First-principles data

Compound & Symmetry & Case & Method & Remark & Result \\
\hline
In8Te2Se5S & - & 2D form, uniaxial strain of +1.5% in the sheet plane, transverse to the shortest primitive vector & PBE+D3(BJ) & - & VBM depth below vacuum 5.74 eV \\
MnCoPdNi & Pmmm, #47 & (001) biaxial strain, ε = +1% & DFT (PBEsol) & doubtful & Fermi-surface average of vF 2.415 10⁵ m/s \\
lithium indium telluride & P3m1, #156 & - & DFT (PBEsol) & doubtful & elastic stiffness c44 5.96 GPa; Poisson's ratio (Hill) 0.353; isotropic aggregate VP 2.687 km s⁻¹; vt (polycrystal) 1.281 km s⁻¹; θD^el 135.1 K \\
CdZn2Se3 & P3m1, #156 & +0.5% strain applied along the [11-20] axis & r2SCAN meta-GGA & - & me* 0.12 m_0 \\
Li4Ga4SSe7 & P3m1 & - & r2SCAN+D3(BJ) & - & heat of formation -0.74 eV per atom \\
MgCd2HgSe4 & Pmm2, #25 & uniaxial [010] strain of +3%, laterally clamped & GLLB-SC & - & calculated VBM–CBM gap 1.18 eV \\
In3Ga2P3As2 & R3m, #160 & - & DFT (PBEsol) & without LO-TO splitting & ω_max(Γ) 334 cm^-1 \\
LiMgAlF6 & P-31c, #163 & - & DFT-LDA & doubtful: it includes the strain energy of another functional's geometry & heat of formation -3.64 eV per atom \\